Computed values

Task: estimate the HSE result for InCdBiCl6 (indium cadmium bismuth chloride) (#149).
Answer: lowest optical phonon at the zone centre (negative if imaginary) 34.72 cm⁻¹

Q: What does PET-OMat-S (machine-learned potential) give for the Mn-Co-Ni-Zn compound MnCoNiZn (#216)?
A: The lowest optical phonon at the zone centre (negative if imaginary) is 213.4 cm⁻¹.